First-principles data

| formula | symmetry | functional | average Ti-site bond length (6 nearest neighbors) [angstrom] |
|---|---|---|---|
| Ti₂VS₂Se₄ | C2/m | PBE+D3(BJ) | 2.507 |
| LuTiSi2O7 | C2/c | r2SCAN meta-GGA | 2.126 |
| TiSiO₄ | P2₁/c | r2SCAN meta-GGA | 1.946 |
| NbTiO₄ | P2₁/c | DFT (PBE) | 2.035 |
| W3TiS2Se6 | Pm | PBE+D3(BJ) | 2.487 |
| SnTiS₄ | P2/m | r2SCAN+rVV10 | 2.458 |